At the r2SCAN+rVV10 level, an I atom (bonded to Hf, and to Mo of the surface) of intact adsorbed HfI4 on O(2×1)/Mo(110) with threefold-hollow adsorption at θ_O = 0.5 (adsorption density 0.89 nm⁻²) shows a bond length I-Hf of 2.89 Å, a bond length I-Mo (to the surface) of 2.88 Å and a height above the adsorbate-free surface's top heavy atom of 1.7 Å. At the r2SCAN+rVV10 level, an I atom (in HfI3; bonded to Hf, and to Al of the surface; one of 3 alike) of reacted HfI4 (split into HfI3 (on Al and O) and I (on Al)) on bare α-Al2O3(0001) (coverage 0.73 per nm²) (remark: other products may be lower) shows a bond length I-Hf of 2.90 Å, a bond length I-Al (to the surface) of 2.65 Å and a height above the adsorbate-free surface's top heavy atom of 3.0 Å. According to r2SCAN+rVV10, an I atom (bonded to Hf; one of 4 alike) of intact adsorbed HfI4 on hydroxylated α-quartz SiO2(0001) (9.7 geminal OH/nm²) (adsorption density 0.70 nm⁻²) has a bond length I-Hf of 2.71 Å and a height above the adsorbate-free surface's top heavy atom of 2.4 Å. At the r2SCAN+rVV10 level, an I atom (bonded to Hf, and to Hf of the surface) of intact adsorbed HfI4 on a-HfO2 (6.7 OH/nm²) (adsorption density 0.84 nm⁻²) (remark: one small patch, and a learned potential made the glass) shows a bond length I-Hf of 2.90 Å, a bond length I-Hf (to the surface) of 3.34 Å and a height above the adsorbate-free surface's top heavy atom of -0.3 Å.